Calculated properties

| Crystal | Space group | System | Theory | Lowest optical phonon at the zone centre (negative if imaginary) [cm⁻¹] |
|---|---|---|---|---|
| In2SnSTe2 | P3m1 | on the lattice of In2GeSTe2 | SevenNet-0 (machine-learned potential) | 30.70 |